DFT results

Calculations on a randomly mixed alloy of ScRuMn (#194) with DFT-r2SCAN yield a volume of 16 A^3/atom.